Calculated properties

With r2SCAN, we obtain for the (001) NiHoGe2 surface (Cmcm) (NiHoGe2 termination above NiHoGe2) a surface relaxation Δz of the outer Ho atoms (relative to the slab center, outward positive) of -0.18 Å and a surface relaxation Δz of the outer Ni atoms (relative to the slab center, outward positive) of -0.06 Å.
With r2SCAN, we obtain for the (010) VAgTeO5 surface (P21/c) (Ag (out of AgO) termination above O (out of AgO), O, V, O, Te, O and O) a surface relaxation Δz of the outer Ag atoms (relative to the slab center, outward positive) of -0.81 Å.
Calculations on the (110) surface of Pr4Bi3 (I-43d) (ending in half a plane of Pr over Bi) with r2SCAN+rVV10 yield a surface relaxation Δz of the outer Pr atoms (relative to the slab center, outward positive) of -0.34 Å.
With r2SCAN, we obtain for the (100) RhThSi3 surface (I4mm) (RhThSi3 termination above RhThSi3) a surface relaxation Δz of the outer Si atoms (relative to the slab center, outward positive) of 0.03 Å, a surface relaxation Δz of the outer Th atoms (relative to the slab center, outward positive) of -0.21 Å and a surface relaxation Δz of the outer Rh atoms (relative to the slab center, outward positive) of -0.14 Å.
With r2SCAN+rVV10, we obtain for the (110) Bi3La4 surface (I-43d) (a half layer of La termination above Bi) a surface relaxation Δz of the outer La atoms (relative to the slab center, outward positive) of -0.34 Å.
With r2SCAN+U, we obtain for the (110) surface of Fe2(OH)3Cl (C2/m) (ending in half a plane of Fe over H) a surface relaxation Δz of the outer Fe atoms (relative to the slab center, outward positive) of -0.46 Å.
Calculations on the (011) Bi2BaO6 surface (Fddd) (O termination above O and Bi) with r2SCAN yield a surface relaxation Δz of the outer O atoms (relative to the slab center, outward positive) of -0.08 Å.
With r2SCAN, we obtain for the (041) RuTb2B6 surface (Pbam) (B termination above 2 B) a surface relaxation Δz of the outer B atoms (relative to the slab center, outward positive) of -0.24 Å.